Calculated properties

Crystal; Symmetry; System; Method; Remark; Result
baddeleyite (ZrO₂); -; Cu_Zr, charge 0, spin 1/2, about C1 symmetry, nucleus: Zr with 7 O at 2.05 to 2.28 Å, 2.11 Å from the atom with the most spin; r2SCAN on HSE06 geometries; -; net spin on the atom (in its Voronoi cell) -0.011 electrons
wurtzite GaN; P63mc; Sb on Ga's site, charge +2; HSE06; -; "distance from Sb to N (the 3 nearest N) 1.98 Å; stretching force constant between Sb and N (the 3 nearest N) 16.5 eV/Å²; distance from Sb to N (the 4th nearest N) 1.99 Å; stretching force constant between Sb and N (the 4th nearest N) 15.4 eV/Å²"
near-interface V_O at the cation-terminated In₀.₅Ga₀.₅As(001)/Al₂O₃ interface; -; 4.5 Å into the amorphous Al2O3 from interface 2, the lower cation-terminated (001) face of In0.5Ga0.5As against Al2O3, at a site bonded to 3 Al; HISS; "one site in one model; one charge is only metastable; a lower structure may be missing; the same calculation in HSE06 missed its lab check"; "transition level above valence band of In0.5Ga0.5As (+2/+1) 2.28 eV; transition level above valence band of In0.5Ga0.5As (+2/0) 2.31 eV"
amorphous In-Ga-Zn oxide (In:Ga:Zn = 1:1:2); -; "In atom (bonded to 6 O; 2.44 Å from the defect) at an O vacancy (charge +2; the missing O was bonded to 2 In and 2 Zn; nearest metals Zn at 2.0 Å, In at 2.4 Å, In at 2.4 Å, Zn at 3.0 Å and Ga at 3.4 Å)"; r²SCAN; "such values missed their lab check, which had only other elements; a learned potential made the glass; includes a lasting rearrangement of the glass"; "quadrupole coupling C_Q of ¹¹⁵In -260 MHz; field-gradient asymmetry η 0.55"
LaF₃(0001); -; reaction La* + 3 F* + Ga(NMe2)3(g) → La vacancy + LaF2(NMe2)(g) + GaF(NMe2)2(g) at a top La atom (originally bonded to 9 F), 1.33 nm² cell; RPBE//r2SCAN+rVV10; r2SCAN+rVV10 missed its lab check on which materials etch; overall reaction energy per atom removed 3.66 eV
amorphous SiO₂ surface with OH at an areal density of 4.1 nm⁻²; -; "C atom (in C8H25MoN4; bonded to 3 H and N; one of 8 alike) of reacted Mo(NMe2)4 (turned into C8H25MoN4 (with H from the slab, on O)), coverage 0.69 per nm²"; HSE06 ΔSCF on r2SCAN+rVV10 geometries; "not checked against measurements; one small patch, and a learned potential made the glass; the surface is metastable, as it has a lower form; other products may be lower"; core-level C 1s binding-energy shift (relative to C bonded to 3 H and N in gaseous Mo(NMe2)4) -0.30 eV
gas-phase reaction GeMe3(OtBu) → GeMe3 + OtBu; -; -; PBE0-D3(BJ); -; "Ge-O distance to the leaving ligand in the reactant 1.789 Å; total Wiberg-Mayer bond order to the leaving ligand 0.77; relaxed force constant of the bond that breaks 344 N/m; Bader charge on the leaving ligand in the reactant -0.66 e; electronic dissociation energy to unrelaxed fragments 389 kJ/mol"
isolated system of one neutral scandium atom and one neutral hafnium atom; -; lowest electronic state found, spin-unrestricted; scalar-relativistic r2SCAN; -; expectation value of S² (2.2 Å apart) 0.78